Compound, System, Method, Remark, Result
amorphous In2O3 (a-In2O3), "O atom (bonded to 3 In; 3.86 Å from the defect) at an O vacancy holding one H (charge +1; as H on metal; the missing O was bonded to 3 In; nearest metals In at 2.1 Å, In at 2.3 Å, In at 3.1 Å, In at 3.7 Å and In at 3.9 Å)", r²SCAN, such values missed their lab check; a learned potential made the glass; includes a lasting rearrangement of the glass, ¹⁷O quadrupolar coupling constant C_Q 3.86 MHz; electric-field-gradient (EFG) asymmetry η 0.34
melt-quenched amorphous InGaZnO4 (quench rate 3 K/ps), "O atom (bonded to 2 Ga and 2 Zn; to 2 Ga and 1 Zn without the defect; 2.20 Å from the defect) at an O vacancy (charge 0; the missing O was bonded to 2 Ga and 1 Zn; nearest metals Zn at 1.4 Å, Ga at 1.6 Å, Ga at 2.6 Å, Ga at 3.2 Å and Zn at 3.5 Å)", LAK on r2SCAN geometries, "such values missed their lab check; a learned potential made the glass; the sign means little, as η is near 1", ¹⁷O quadrupolar coupling constant C_Q 2.05 MHz
non-crystalline In–Ga–Zn oxide with [In]:[Ga]:[Zn] = 1:3:2, "O atom (bonded to 2 Ga and 2 Zn; 2.69 Å from the defect) at interstitial H (charge +1; as a hydroxyl; nearest metals Zn at 2.5 Å, In at 2.5 Å, Ga at 2.5 Å, Zn at 2.6 Å and In at 2.7 Å)", HSE06 on r2SCAN geometries, such values missed their lab check; a learned potential made the glass, ¹⁷O quadrupolar coupling constant C_Q -1.86 MHz
In-Zn-O in the amorphous phase (In:Zn at. ratio 1:1), "O atom (neighbours Zn at 1.90 Å (which has 4 O), In at 2.10 Å (5 O), In at 2.12 Å (6 O); 2.37 Å from the defect) at interstitial H (charge -1; as H on metal; nearest metals In at 1.8 Å, In at 2.0 Å, In at 2.9 Å, In at 2.9 Å and In at 3.0 Å)", LAK on r2SCAN geometries, such values missed their lab check; a learned potential made the glass; usually not the lowest form at this charge, ¹⁷O quadrupolar coupling constant C_Q 5.01 MHz; electric-field-gradient (EFG) asymmetry η 0.27
In-Ga-O in the amorphous phase (In:Ga at. ratio 1:5), "O atom (bonded to 1 In and 3 Ga at 1.95 to 2.19 Å), defect-free, quenched sample 1", HSE06 on r2SCAN geometries, such values missed their lab check; a learned potential made the glass, ¹⁷O quadrupolar coupling constant C_Q 1.99 MHz
non-crystalline In–Ga–Zn oxide with [In]:[Ga]:[Zn] = 2:2:1, "O atom (bonded to 1 In and 2 Ga; 2.05 Å from the defect) at interstitial H (charge +1; as a hydroxyl; nearest metals Ga at 2.4 Å, Zn at 2.5 Å, Ga at 2.5 Å, Ga at 2.8 Å and In at 2.9 Å)", LAK on r2SCAN geometries, such values missed their lab check; a learned potential made the glass; includes a lasting rearrangement of the glass, ¹⁷O quadrupolar coupling constant C_Q 4.75 MHz
amorphous Ga2O3, "O atom (bonded to 3 Ga at 1.82 to 1.91 Å), defect-free, quenched sample 3", HSE06 on r2SCAN geometries, such values missed their lab check; a learned potential made the glass, ¹⁷O quadrupolar coupling constant C_Q 3.94 MHz
In-Ga-O in the amorphous phase (In:Ga at. ratio 1:2), "O atom (bonded to 3 Ga; 2.92 Å from the defect) (the lower in coupling of 2 such) at an O vacancy holding two H (charge +2; as one H on metal and a hydroxyl; the missing O was bonded to 1 In and 2 Ga; nearest metals Ga at 1.8 Å, In at 2.1 Å, Ga at 2.2 Å, In at 3.3 Å and Ga at 3.6 Å)", r²SCAN, such values missed their lab check; a learned potential made the glass; the structure isn't a minimum in HSE06, ¹⁷O quadrupolar coupling constant C_Q 6.17 MHz; electric-field-gradient (EFG) asymmetry η 0.25
non-crystalline In–Ga–Zn oxide with [In]:[Ga]:[Zn] = 1:4:1, "O atom (bonded to 2 Ga and 1 Zn; 2.70 Å from the defect) at an O vacancy (charge 0; the missing O was bonded to 1 In and 1 Ga; nearest metals Ga at 1.6 Å, In at 1.7 Å, Ga at 2.8 Å, Zn at 3.0 Å and Ga at 3.7 Å)", LAK on r2SCAN geometries, such values missed their lab check; a learned potential made the glass, ¹⁷O quadrupolar coupling constant C_Q 4.81 MHz
non-crystalline In–Ga–Zn oxide with [In]:[Ga]:[Zn] = 1:2:1, "O atom (bonded to 1 In, 1 Ga and 2 Zn; 3.37 Å from the defect) at interstitial H (charge -1; as H on metal; nearest metals Ga at 1.7 Å, In at 2.1 Å, In at 2.4 Å, Zn at 2.8 Å and In at 3.0 Å)", HSE06 on r2SCAN geometries, such values missed their lab check; a learned potential made the glass; usually not the lowest form at this charge; includes a lasting rearrangement of the glass, ¹⁷O quadrupolar coupling constant C_Q -4.32 MHz
amorphous In-Ga oxide (In:Ga = 3:1), "O atom (bonded to 1 In and 2 Ga; to 1 In and 3 Ga without the defect; 3.74 Å from the defect) at interstitial H (charge -1; as a hydroxyl; nearest metals Ga at 2.4 Å, Ga at 2.5 Å, In at 2.7 Å, Ga at 2.8 Å and In at 3.0 Å)", HSE06 on r2SCAN geometries, "such values missed their lab check; a learned potential made the glass; it may ionize in a larger cell; metals trap two of the electrons, and in HSE06 such forms are almost never as stable as charge +1; includes a lasting rearrangement of the glass", ¹⁷O quadrupolar coupling constant C_Q -5.14 MHz
non-crystalline In–Ga–Zn oxide with [In]:[Ga]:[Zn] = 4:2:3, "O atom (bonded to 1 In, 1 Ga and 2 Zn; 3.42 Å from the defect) at an O vacancy (charge +2; the missing O was bonded to 2 In and 2 Ga; nearest metals Ga at 2.3 Å, In at 2.3 Å, Ga at 2.6 Å, In at 2.6 Å and In at 3.4 Å)", HSE06 on r2SCAN geometries, "such values missed their lab check; a learned potential made the glass; the sign means little, as η is near 1", ¹⁷O quadrupolar coupling constant C_Q 2.29 MHz
non-crystalline In–Ga–Zn oxide with [In]:[Ga]:[Zn] = 4:1:1, "O atom (bonded to 2 In, 1 Ga and 1 Zn; 2.54 Å from the defect) at an O vacancy holding one H (charge +1; as H on metal; the missing O was bonded to 2 In, 1 Ga and 1 Zn; nearest metals Ga at 2.0 Å, Zn at 2.2 Å, In at 2.4 Å, In at 2.6 Å and In at 2.8 Å)", HSE06 on r2SCAN geometries, such values missed their lab check; a learned potential made the glass, ¹⁷O quadrupolar coupling constant C_Q 2.79 MHz
non-crystalline In–Ga–Zn oxide with [In]:[Ga]:[Zn] = 5:1:6, "O atom (bonded to 2 In and 2 Zn; 2.42 Å from the defect) at an O vacancy (charge +2; the missing O was bonded to 4 In; nearest metals In at 1.7 Å, In at 2.1 Å, In at 2.3 Å, In at 2.5 Å and Zn at 3.2 Å)", r²SCAN, such values missed their lab check; a learned potential made the glass; includes a lasting rearrangement of the glass, ¹⁷O quadrupolar coupling constant C_Q 1.99 MHz; electric-field-gradient (EFG) asymmetry η 0.48
In-Zn-O in the amorphous phase (In:Zn at. ratio 1:2), "O atom (bonded to 1 In and 2 Zn; 3.82 Å from the defect) at interstitial H (charge +1; as a hydroxyl; nearest metals Zn at 2.4 Å, Zn at 2.6 Å, Zn at 2.6 Å, Zn at 2.6 Å and Zn at 2.7 Å)", r²SCAN, such values missed their lab check; a learned potential made the glass; the structure isn't a minimum in HSE06, ¹⁷O quadrupolar coupling constant C_Q 2.97 MHz; electric-field-gradient (EFG) asymmetry η 0.44
non-crystalline In–Ga–Zn oxide with [In]:[Ga]:[Zn] = 2:3:1, "O atom (bonded to 3 Ga; 3.78 Å from the defect) at interstitial H (charge +1; as a hydroxyl; nearest metals Ga at 2.4 Å, In at 2.6 Å, In at 2.9 Å, Zn at 3.0 Å and Ga at 3.1 Å)", HSE06 on r2SCAN geometries, such values missed their lab check; a learned potential made the glass; includes a lasting rearrangement of the glass, ¹⁷O quadrupolar coupling constant C_Q 6.04 MHz
non-crystalline In–Ga–Zn oxide with [In]:[Ga]:[Zn] = 3:2:1, "O atom (bonded to 3 In and 1 Zn; 2.73 Å from the defect) at an O vacancy (charge 0; the missing O was bonded to 3 In and 1 Ga; nearest metals Ga at 1.4 Å, In at 1.8 Å, In at 2.3 Å, In at 2.9 Å and Ga at 3.7 Å)", r²SCAN, such values missed their lab check; a learned potential made the glass; the structure isn't a minimum in HSE06, ¹⁷O quadrupolar coupling constant C_Q 4.03 MHz; electric-field-gradient (EFG) asymmetry η 0.56
non-crystalline In–Ga–Zn oxide with [In]:[Ga]:[Zn] = 3:1:2, "O atom (bonded to 2 In and 2 Zn; 2.61 Å from the defect) at interstitial H (charge -1; as H on metal; nearest metals Zn at 1.7 Å, In at 2.0 Å, Ga at 2.9 Å, Zn at 2.9 Å and Zn at 3.2 Å)", r²SCAN, such values missed their lab check; a learned potential made the glass; usually not the lowest form at this charge, ¹⁷O quadrupolar coupling constant C_Q -1.12 MHz; electric-field-gradient (EFG) asymmetry η 0.54
amorphous In-Ga oxide (In:Ga = 1:1), "O atom (bonded to 2 In and 1 Ga; 3.20 Å from the defect) at an O vacancy holding one H (charge +1; as H on metal; the missing O was bonded to 2 In and 1 Ga; nearest metals In at 1.8 Å, In at 2.0 Å, Ga at 2.8 Å, In at 3.6 Å and Ga at 3.7 Å)", r²SCAN, such values missed their lab check; a learned potential made the glass; includes a lasting rearrangement of the glass, ¹⁷O quadrupolar coupling constant C_Q 5.28 MHz; electric-field-gradient (EFG) asymmetry η 0.52
amorphous In-Ga-Zn oxide (In:Ga:Zn = 5:1:3), "O atom (bonded to 3 In and 1 Zn at 1.92 to 2.23 Å), defect-free, quenched sample 2", r2SCAN with semicore states, such values missed their lab check; a learned potential made the glass, ¹⁷O quadrupolar coupling constant C_Q 0.77 MHz
amorphous In-Ga-Zn oxide (In:Ga:Zn = 2:1:1), "O atom (bonded to 3 In and 1 Ga; 2.73 Å from the defect) at an O vacancy (charge 0; the missing O was bonded to 1 In and 2 Ga; nearest metals Ga at 1.6 Å, Ga at 1.6 Å, In at 2.1 Å, Zn at 3.2 Å and In at 3.2 Å)", r²SCAN, such values missed their lab check; a learned potential made the glass, ¹⁷O quadrupolar coupling constant C_Q -3.26 MHz; electric-field-gradient (EFG) asymmetry η 0.88
non-crystalline In–Ga–Zn oxide with [In]:[Ga]:[Zn] = 10:1:1, "O atom (bonded to 3 In at 2.10 to 2.13 Å), defect-free, quenched sample 4", r2SCAN with semicore states, such values missed their lab check; a learned potential made the glass, ¹⁷O quadrupolar coupling constant C_Q 3.33 MHz
amorphous Ga-Zn oxide (Ga:Zn = 1:1), "O atom (bonded to 4 Zn; 3.04 Å from the defect) at an O vacancy holding one H (charge +1; as H on metal; the missing O was bonded to 2 Ga and 2 Zn; nearest metals Zn at 1.8 Å, Zn at 2.0 Å, Ga at 2.5 Å, Zn at 3.0 Å and Ga at 3.0 Å)", LAK on r2SCAN geometries, such values missed their lab check; a learned potential made the glass, ¹⁷O quadrupolar coupling constant C_Q -0.64 MHz
amorphous In-Ga-Zn oxide (In:Ga:Zn = 1:1:2), "O atom (bonded to 2 In and 1 Ga; 3.22 Å from the defect) at an O vacancy (charge 0; the missing O was bonded to 1 In, 1 Ga and 2 Zn; nearest metals In at 1.5 Å, Zn at 2.2 Å, Zn at 2.3 Å, Ga at 2.7 Å and Zn at 3.5 Å)", r²SCAN, such values missed their lab check; a learned potential made the glass, ¹⁷O quadrupolar coupling constant C_Q -4.35 MHz; electric-field-gradient (EFG) asymmetry η 0.77
Ga-Zn-O in the amorphous phase (Ga:Zn at. ratio 1:2), "O atom (bonded to 1 Ga and 2 Zn; 3.29 Å from the defect) at an O vacancy holding one H (charge -1; as H on metal; the missing O was bonded to 4 Zn; nearest metals Zn at 1.6 Å, Zn at 1.8 Å, Zn at 1.9 Å, Zn at 2.1 Å and Zn at 2.9 Å)", LAK on r2SCAN geometries, "such values missed their lab check; a learned potential made the glass; it may ionize in a larger cell; metals trap two of the electrons, and in HSE06 such forms are almost never as stable as charge +1", ¹⁷O quadrupolar coupling constant C_Q -5.48 MHz